Computed values

S on C's site near the interface of SiO2 on the polar faces of 4H-SiC, 1.2 Å into the 4H-SiC from interface 1, the Si face, (0001), of 4H-SiC against SiO2, at a site bonded to 4 Si
functional: HISS
remark: one site in one model; a metastable level in HSE06; the same calculation in HSE06 missed its lab check
(+2/+1) charge transition level above the VBM of 4H-SiC: 2.95 eV
(+1/0) charge transition level above the VBM of 4H-SiC: 3.00 eV